Calculated properties

We ran r²SCAN on Ga_Si in Ge₂Pd₃Pt₃Si in #174 (Ga doping level: 25%) and found that its D(E) averaged from about 0.4 eV below to about 0.4 eV above EF is 0.242 states/eV per atom.
When Ag2Zn3Al2 in C2/m is calculated with r²SCAN, the D(E) averaged from about 0.4 eV below to about 0.4 eV above EF is 0.306 states/eV per atom.
When Fe_Ni in CaNi₂Zn₃ in #191 (substitution level 1/12) is calculated with HSE06 (remark: doubtful), the D(E) averaged from about 0.4 eV below to about 0.4 eV above EF is 0.363 states/eV per atom.
When V_Al× (11-fold site) in Ag₂Al₈Cu₃ in #65 (26-atom simulation cell) is calculated with r²SCAN, the D(E) averaged from about 0.4 eV below to about 0.4 eV above EF is 0.258 states/eV per atom.
We ran HSE03 on Li substituting for Zn in CaZn in R-3m (1 in 14) and found that its D(E) averaged from about 0.4 eV below to about 0.4 eV above EF is 0.677 states/eV per atom.
We ran SOGGA on V_Ni× (next to 6 Cu, 2 Ga and 4 Ni) in Cu₂GaNi₃ in #65 (36-atom simulation cell) and found that its D(E) averaged from about 0.4 eV below to about 0.4 eV above EF is 0.721 states/eV per atom.
When P₂Rh₅Sr in #71 is calculated with vdW-DF3-opt2, the D(E) averaged from about 0.4 eV below to about 0.4 eV above EF is 0.616 states/eV per atom.
We ran GGA-PBEsol on Na_Hf in C₃HfNTi₃ in #160 (substitution level 1/4) and found that its D(E) averaged from about 0.4 eV below to about 0.4 eV above EF is 0.188 states/eV per atom.
We ran optB88-vdW on Cd_Mg (site 1 of 2) in Au₄HfMg₃ in #123 (substitution level 1/12) and found that its D(E) averaged from about 0.4 eV below to about 0.4 eV above EF is 0.469 states/eV per atom.
We ran r2SCAN+rVV10 on FeRuSc₁₀ in #2 and found that its D(E) averaged from about 0.4 eV below to about 0.4 eV above EF is 1.059 states/eV per atom and its mixing enthalpy with respect to C2/m Sc₅Fe and C2/m Sc₅Ru is 2.243 meV/atom.
We ran GGA-PBEsol on Hᵢ× in Au₁₁PtSr in #2 (26-atom simulation cell) and found that its D(E) averaged from about 0.4 eV below to about 0.4 eV above EF is 0.269 states/eV per atom.
We ran GGA-PBEsol on Sn_Mg× in LaMgSn in #194 (36-atom simulation cell) and found that its D(E) averaged from about 0.4 eV below to about 0.4 eV above EF is 0.416 states/eV per atom.
We ran HSE06 on Mg substituting for Ca in CaYAu2Ga4 in Amm2 (1 in 4) and found that its D(E) averaged from about 0.4 eV below to about 0.4 eV above EF is 0.225 states/eV per atom.
We ran LDA on Al₅Mn in #182 and found that its D(E) averaged from about 0.4 eV below to about 0.4 eV above EF is 0.422 states/eV per atom.
When a neutral Sr vacancy in SrPt2GaGe in P4/nmm (30-atom cell) is calculated with GGA-PBEsol, the D(E) averaged from about 0.4 eV below to about 0.4 eV above EF is 0.557 states/eV per atom.
We ran r²SCAN on SrPtCu4 in P-6m2 and found that its D(E) averaged from about 0.4 eV below to about 0.4 eV above EF is 0.279 states/eV per atom.
When Zr2RuPtGe2 in Pmc21 is calculated with MS-PBEl, the D(E) averaged from about 0.4 eV below to about 0.4 eV above EF is 0.568 states/eV per atom.
We ran HSE06 on In_Sn in CuPd₂Sn in #123 (substitution level 1/8) and found that its D(E) averaged from about 0.4 eV below to about 0.4 eV above EF is 0.367 states/eV per atom.
When AsCu₃S₄ in #215 is calculated with r2SCAN+SOC, the D(E) averaged from about 0.4 eV below to about 0.4 eV above EF is 0.360 states/eV per atom.
When Sr3NbTi2O9 in P-3m1 is calculated with LDA, the D(E) averaged from about 0.4 eV below to about 0.4 eV above EF is 0.188 states/eV per atom.
We ran HSE06 on Mn_Ni (site 3 of 3) in Ni₇W in #187 (substitution level 1/21) (remark: doubtful: the cell isn't fully relaxed) and found that its D(E) averaged from about 0.4 eV below to about 0.4 eV above EF is 0.364 states/eV per atom, its near-EF spin polarization is -10.85 %, its total spin magnetic moment of the cell is 14.67 Bohr magnetons and its maximum site-projected spin moment is 3.948 Bohr magnetons.
When AgAu₃Ta₈ in #1 is calculated with HSE06, the D(E) averaged from about 0.4 eV below to about 0.4 eV above EF is 0.608 states/eV per atom.
When Bi_Sn in Pt₉ScSn₂ in #123 (substitution level 1/4) is calculated with optB88-vdW, the D(E) averaged from about 0.4 eV below to about 0.4 eV above EF is 0.442 states/eV per atom.
We ran SOGGA on Cl substituting for F in LiWF6 in Fm-3m (1 in 24) and found that its D(E) averaged from about 0.4 eV below to about 0.4 eV above EF is 0.972 states/eV per atom.